DFT results

TaMoRuCo4Rh in Amm2 | HSE | density of states within about 0.2 eV of the Fermi level: 0.450 states/eV per atom
Au3Ca2P in #166, with the lattice vectors of Ca2Rh3P | MS0 | density of states within about 0.2 eV of the Fermi level: 0.322 states/eV per atom
purple plague (Al2Au) in #225, -1% isotropic strain within the (111) plane | r²SCAN | density of states within about 0.2 eV of the Fermi level: 0.291 states/eV per atom | mean Fermi velocity: 11.12 10⁵ m/s | energy relative to the unstrained cell: 2.133 meV/atom | mean in-plane stress, positive in tension: -1.929 GPa
InAlPSb in P21/m, +1% biaxial strain in the (001) plane | HSE12s | density of states within about 0.2 eV of the Fermi level: 0.236 states/eV per atom | energy relative to the unstrained cell: 1.324 meV/atom | mean in-plane stress, positive in tension: 0.897 GPa
rock-salt NbC | HISS | density of states within about 0.2 eV of the Fermi level: 0.267 states/eV per atom | mean Fermi velocity: 11.12 10⁵ m/s
GaSnNi4Ti2 in #123 | HSE (remark: doubtful: the k-mesh, or the interpolation on it, may be too coarse) | density of states within about 0.2 eV of the Fermi level: 0.581 states/eV per atom
Pb2Ru in #123 | WC | density of states within about 0.2 eV of the Fermi level: 0.603 states/eV per atom | mean Fermi velocity: 4.045 10⁵ m/s
AlGa2Ni4Lu in #166 | SG4 | density of states within about 0.2 eV of the Fermi level: 0.484 states/eV per atom
Cu4Zn5 in I4/mmm, +2% biaxial strain in the (001) plane, other dimensions held | GGA-PBEsol | density of states within about 0.2 eV of the Fermi level: 0.219 states/eV per atom | mean in-plane stress, positive in tension: 4.659 GPa
Ca2YTe3 in P-3m1 | WC | density of states within about 0.2 eV of the Fermi level: 0.291 states/eV per atom
Pd8Pt in #139 | WC | density of states within about 0.2 eV of the Fermi level: 2.136 states/eV per atom
VPbZnMgO6 in #146 | r2SCAN+rVV10 | density of states within about 0.2 eV of the Fermi level: 0.364 states/eV per atom
SnCd2PbSe4 in #47 | LAK | density of states within about 0.2 eV of the Fermi level: 0.131 states/eV per atom
PtSnNbS6 in #156, under +2.25% shear between [1-100] and [11-20] | LDA | density of states within about 0.2 eV of the Fermi level: 0.270 states/eV per atom
Ag3Co3W2 in #38, at 7.5 GPa | LDA | density of states within about 0.2 eV of the Fermi level: 0.961 states/eV per atom
Pd3Sn in Fm-3m, on the lattice of Li3Sn | GGA-PBEsol | density of states within about 0.2 eV of the Fermi level: 0.468 states/eV per atom | mean Fermi velocity: 7.594 10⁵ m/s | elastic constant C11: 97.06 GPa | elastic constant C12: 114.0 GPa | elastic constant C44: 52.50 GPa
Rh3NiAl4 in P4/mmm | HSE | density of states within about 0.2 eV of the Fermi level: 0.204 states/eV per atom | shear modulus (Hill average): 111.7 GPa | Young's modulus (Hill average): 283.7 GPa | elastic constant C11: 324.5 GPa | elastic constant C12: 155.3 GPa | elastic constant C13: 134.5 GPa
Ru2ScKO6 in #123 | LAK | density of states within about 0.2 eV of the Fermi level: 0.498 states/eV per atom
CsCl-type YAs in #221 | LDA | density of states within about 0.2 eV of the Fermi level: 0.596 states/eV per atom | mean Fermi velocity: 3.645 10⁵ m/s
Al4Ta3 in #71 | MS-PBEl | density of states within about 0.2 eV of the Fermi level: 0.508 states/eV per atom
Co2RuFeY4 in #6 | MGGAC | density of states within about 0.2 eV of the Fermi level: 0.825 states/eV per atom | spin polarisation near the Fermi level: -34.05 % | largest spin moment on one atom: 2.340 μB
AlMn3Cr2 in #123, at 10 GPa | r²SCAN | density of states within about 0.2 eV of the Fermi level: 0.502 states/eV per atom
Pd6CoFe in #123, -2.25% equibiaxial strain in (001), other strain components zero | rVV10 | density of states within about 0.2 eV of the Fermi level: 1.185 states/eV per atom | spin polarisation near the Fermi level: -60.77 % | largest spin moment on one atom: 3.241 μB | magnetocrystalline anisotropy (positive for an easy axis): 0.024 meV/atom | magnetocrystalline anisotropy per volume (positive for an easy axis): 0.273 MJ/m³ | orbital moment of the most magnetic element: 0.078 μB
Ni2PdLu3 in #123, -2% isotropic strain within the (100) plane | WC | density of states within about 0.2 eV of the Fermi level: 0.602 states/eV per atom